1. amorphous InGaZnO4 generated with a cooling rate of 3 K/ps, O atom (bonded to 2 Ga and 2 Zn; 2.98 Å from the defect) at interstitial H (charge -1; as H on metal; nearest metals Zn at 1.6 Å, Zn at 1.8 Å, Ga at 3.0 Å, Zn at 3.4 Å and Zn at 3.4 Å): LAK on r2SCAN geometries (remark: such values missed their lab check; a learned potential made the glass; usually not the lowest form at this charge; includes a lasting rearrangement of the glass) quadrupole coupling C_Q of ¹⁷O 3.20 MHz